Simulation summary

With DFT-r2SCAN, we obtain for Y4Ge2SeS [P2/m] a volume of 24.4 Å^3/atom.
Calculations on SrGa12O19 [P63mc, hexagonal] with DFT-r2SCAN yield a volume of 10.4 Å^3/atom.
With DFT-r2SCAN, we obtain for TiNb2Zn [P4/mmm] an interband part of Im ε(ω) at a photon energy of 3 eV of 22 and an interband part of Im ε(ω) at a photon energy of 5 eV of 7.4.
With r2SCAN+rVV10 shifted to the HSE06 gap, we obtain for RbLiThCl6 [P-31c, trigonal] a static index of refraction (electronic only) of 1.63, a high-frequency dielectric constant of 2.66, a real refractive index (589 nm) of 1.65, a long-wavelength refractive-index anisotropy of 0.013, a birefringence at a wavelength of 589 nm of 0.014 and a V-number of 46.
With DFT-r2SCAN, we obtain for Hf2PS [R3m, rhombohedral] a N(EF) with SOC of 0.57 per eV per atom and a cohesive energy including spin-orbit coupling of 5.99 eV per atom.
Calculations on TaVO4 [I41md, tetragonal] with r2SCAN+U yield an electron density-of-states effective mass of 3.9 m_0, an effective conduction band density of states (300 K) of 1.9e+20 cm⁻³, an energy offset of the next same-spin conduction band of 0.11 eV, an E_CBM(opposite spin) − E_CBM of 0.73 eV, a hole effective mass of 5.1 m_0 and a hole DOS mass mdh of 8.4 m_0.
Calculations on Sr2NiRhO6 [I4/m, tetragonal] with DFT-HSE06 yield a theoretical band gap Eg of 1.27 eV.
Calculations on CoRhAs [P4/nmm] with DFT-r2SCAN yield a magnetization M of 0.00 μB per atom.
Calculations on Mg4SnBi [C2/m, monoclinic] with DFT-r2SCAN yield a per-atom electron population of the occupied Bi(6p) states of 4.9 and an EF-referenced center of mass of the occupied Bi 6p partial DOS of -3.65 eV.
With DFT-r2SCAN, we obtain for DyCuAl [P-62m, hexagonal] a per-atom electron population of the occupied Dy(5d) states of 2.3, an EF-referenced center of mass of the occupied Dy 5d partial DOS of -2.18 eV, a per-atom electron population of the occupied Cu(3d) states of 9.7, an EF-referenced center of mass of the occupied Cu 3d partial DOS of -3.51 eV, a per-atom electron population of the occupied Al(3p) states of 2.5 and an EF-referenced center of mass of the occupied Al 3p partial DOS of -2.54 eV.
Calculations on Y6Pt2Al [Immm, orthorhombic] with DFT-r2SCAN yield a volume of 26.4 Å^3/atom.
Calculations on CrTiSnO6 [P42nm, tetragonal] with r2SCAN+U shifted to the HSE06 gap yield a theoretical absorption onset energy minus bandgap of 0.01 eV, a photon energy at which the direct absorption coefficient reaches 10 μm⁻¹ of 2.63 eV, a direct absorption coefficient at 589 nm of 3.0 per μm and an ideal solar cell efficiency for a 0.5 μm thick absorber with direct absorption only of 24.5 %.
With DFT-r2SCAN, we obtain for MnP-type NiSi [Pnma] an electronic DOS at the Fermi energy of 0.25 per eV per atom.
Calculations on Ag2CuO2 [Immm, orthorhombic] with r2SCAN+U yield a plasma frequency of 1.32 eV, a square root of the mean-square Fermi velocity of 2.54 ×10⁵ m/s, a product of resistivity and mean free path of 90.7 ×10⁻¹⁶ Ω m², a plasma frequency along the direction where it is lowest of 0.90 eV, a maximum plasma frequency of 1.80 eV and a product of bulk resistivity and mean free path (ρ0λ) along the optimal axis of 55.1 ×10⁻¹⁶ Ω m².
Calculations on Pt2Cu5Au2 [C2/m] with DFT-r2SCAN yield an unscreened Drude ħω_p of 5.91 eV, a minimum unscreened plasma energy over polarizations of 5.46 eV, a Q_LSP (−ε′/ε″) at 633 nm of 0.48, a solar absorptance of an opaque sample of 33 %, a luminous transmittance T_lum for a 10 nm thin film of 26 % and a hyperbolic spectral bandwidth Δ(ħω) of 0.00 eV.
With DFT-r2SCAN, we obtain for SrY2S4 [I-42d, tetragonal] a conduction-band effective mass of 1.20 m_0.